Task: estimate the HSE06 + spin-orbit coupling result for electrons in AgHg2InSe4 [Cm].
Answer: S at carrier concentration 1e+18 cm⁻³ and T = 900 K -129 μV K⁻¹ and S at carrier concentration 1e+19 cm⁻³ and T = 900 K -126 μV K⁻¹

Task: estimate the HSE06 + spin-orbit coupling result for conduction electrons in SrYCuSe$_{3}$ (strontium yttrium copper selenide) [No. 63].
Answer: S at carrier concentration 1e+18 cm⁻³ and T = 900 K -576 μV K⁻¹, S at carrier concentration 1e+19 cm⁻³ and T = 900 K -378 μV K⁻¹, S at carrier concentration 1e+20 cm⁻³ and T = 900 K -191 μV K⁻¹ and S at carrier concentration 1e+21 cm⁻³ and T = 900 K -61 μV K⁻¹

Q: What does HSE06 + spin-orbit coupling give for holes in alpha-cristobalite GeO2 [P41212]?
A: The S at carrier concentration 1e+18 cm⁻³ and T = 900 K is 855 μV K⁻¹, the S at carrier concentration 1e+19 cm⁻³ and T = 900 K is 657 μV K⁻¹, the S at carrier concentration 1e+20 cm⁻³ and T = 900 K is 459 μV K⁻¹ and the S at carrier concentration 1e+21 cm⁻³ and T = 900 K is 268 μV K⁻¹.

Q: What does HSE06 + spin-orbit coupling give for conduction electrons in BaAs$_{2}$ (barium arsenide) [No. 7]?
A: The S at carrier concentration 1e+18 cm⁻³ and T = 900 K is -319 μV K⁻¹, the S at carrier concentration 1e+19 cm⁻³ and T = 900 K is -408 μV K⁻¹, the S at carrier concentration 1e+20 cm⁻³ and T = 900 K is -236 μV K⁻¹ and the S at carrier concentration 1e+21 cm⁻³ and T = 900 K is -106 μV K⁻¹.